Computed values

RbNa2YCl6 (R3) by r²SCAN with spin–orbit coupling => valence spin splitting 16 meV, conduction spin splitting 27 meV
SrSn2F6 (No. 15) by r²SCAN with spin–orbit coupling => valence spin splitting 0.00 meV, valence spin splitting coefficient α 0.00 eV Å, conduction spin splitting 0.00 meV, conduction spin splitting coefficient α 0.00 eV Å